Na3CeY2Se6 (C2/m) was studied in r2SCAN+rVV10, where its shortest Y–Se bond length equals 2.87 Å, its shortest Ce–Se bond length equals 2.96 Å and its shortest Na–Se bond length equals 2.96 Å.